{"formula": "Mn6Co5Ni", "sg": "Immm", "xc": "SevenNet-0 (machine-learned potential)", "E_form [eV atom⁻¹]": -0.01}
{"formula": "MnCoNi2", "sg": "I4/mmm", "xc": "DFT (PBEsol)", "E_form [eV atom⁻¹]": 0.00}
{"formula": "Pd2Ge3", "sg": "Pnma, #62", "xc": "rev-vdW-DF2", "remark": "doubtful: it includes the strain energy of another functional's geometry", "E_form [eV atom⁻¹]": -0.34}
{"formula": "ordered HfS0.5Se1.5", "sg": "P2/m, #10", "xc": "DFT (LDA)", "remark": "doubtful: it includes the strain energy of another functional's geometry", "E_form [eV atom⁻¹]": -1.41}
{"formula": "AgPdLa2Ge2", "sg": "P-6m2, #187", "xc": "SevenNet-l3i5 (machine-learned potential)", "E_form [eV atom⁻¹]": -0.80}
{"formula": "RbCl3", "sg": "R-3m, #166", "xc": "DFT (r2SCAN)", "E_form [eV atom⁻¹]": -1.16}
{"formula": "PdMgF6", "sg": "R-3, #148", "xc": "hybrid DFT (HSE06)", "remark": "doubtful: it includes the strain energy of another functional's geometry", "E_form [eV atom⁻¹]": -2.23}
{"formula": "AuN2Se", "sg": "P-1, #2", "xc": "r²SCAN+D3(BJ)", "E_form [eV atom⁻¹]": -0.03}
{"formula": "Al4In2CdLa", "sg": "P4/mmm, #123", "xc": "BEEF-vdW", "E_form [eV atom⁻¹]": -0.02}
{"formula": "SnAuCu6", "sg": "P-6m2, #187", "xc": "DFT (PBEsol)", "E_form [eV atom⁻¹]": -0.03}
{"formula": "CuAuRh2Sc4", "sg": "R-3m, #166", "xc": "PET-MAD-S 1.6 (machine-learned potential)", "E_form [eV atom⁻¹]": -0.81}
{"formula": "WTa2Ge3Si3", "sg": "C2, #5", "xc": "hybrid DFT (HSE06)", "remark": "doubtful: it includes the strain energy of another functional's geometry", "E_form [eV atom⁻¹]": -0.27}
{"formula": "SnMg2O4", "sg": "Cmc21, #36", "xc": "hybrid DFT (HSE06)", "E_form [eV atom⁻¹]": -2.28}
{"formula": "BaIrRhSi2", "sg": "I-4m2", "xc": "BEEF-vdW", "remark": "doubtful: it includes the strain energy of another functional's geometry", "E_form [eV atom⁻¹]": -0.81}
{"formula": "Cu4ZnCdPb2Te8", "sg": "Amm2", "xc": "PET-OMat-S (machine-learned potential)", "E_form [eV atom⁻¹]": -0.19}
{"formula": "Mo2CSi", "sg": "P-6m2, #187", "xc": "DFT (LDA)", "remark": "doubtful: it includes the strain energy of another functional's geometry", "E_form [eV atom⁻¹]": -0.16}
{"formula": "BiIn2Te", "sg": "Cmcm, #63", "xc": "hybrid DFT (HSE06)", "remark": "doubtful: it includes the strain energy of another functional's geometry", "E_form [eV atom⁻¹]": -0.15}
{"formula": "HfTi3V2Ta4C10", "sg": "Pm", "xc": "DFT (r2SCAN)", "E_form [eV atom⁻¹]": -0.83}
{"formula": "Bi2Cu2O2SSe", "sg": "P4mm, #99", "xc": "r²SCAN+rVV10", "E_form [eV atom⁻¹]": -0.80}
{"formula": "HgPb2O2Cl2", "sg": "C2/m, #12", "xc": "SevenNet-l3i5 (machine-learned potential)", "E_form [eV atom⁻¹]": -1.00}
{"formula": "Ti5Si", "sg": "R32, #155", "xc": "DFT (PBEsol)", "E_form [eV atom⁻¹]": -0.33}
{"formula": "Al2GaN3", "sg": "Cc, #9", "xc": "DFT (r2SCAN)", "E_form [eV atom⁻¹]": -1.29}
{"formula": "MgAsP", "sg": "Pna21, #33", "xc": "MACE-MPA-0 (machine-learned potential)", "E_form [eV atom⁻¹]": -0.30}
{"formula": "Be3ZnTe4", "sg": "P-43m", "xc": "PET-MAD-S 1.6 (machine-learned potential)", "E_form [eV atom⁻¹]": -0.49}
{"formula": "ZnInLaTe3", "sg": "P21/m, #11", "xc": "DFT (r2SCAN)", "E_form [eV atom⁻¹]": -0.97}
{"formula": "Pd2Ag7", "sg": "P-62m", "xc": "DFT (PBEsol)", "E_form [eV atom⁻¹]": 0.01}
{"formula": "Hg2Cd3S3Se2", "sg": "C2, #5", "xc": "DFT (PBEsol)", "E_form [eV atom⁻¹]": -0.44}
{"formula": "AlZr3N", "sg": "Cmcm, #63", "xc": "r²SCAN+D3(BJ)-ATM", "E_form [eV atom⁻¹]": -1.12}
{"formula": "Ni3CuAl3", "sg": "R3m", "xc": "DFT (LDA)", "remark": "doubtful: it includes the strain energy of another functional's geometry", "E_form [eV atom⁻¹]": -0.09}
{"formula": "VZr2C", "sg": "P63/mmc, #194", "xc": "MACE-MPA-0 (machine-learned potential)", "E_form [eV atom⁻¹]": -0.17}
{"formula": "Pd5Ag2Au2Sn3", "sg": "Imm2", "xc": "DFT (PBEsol)", "E_form [eV atom⁻¹]": -0.33}
{"formula": "Zn4MgS4Te", "sg": "R3m, #160", "xc": "PBEsol+D3(BJ)", "E_form [eV atom⁻¹]": -0.80}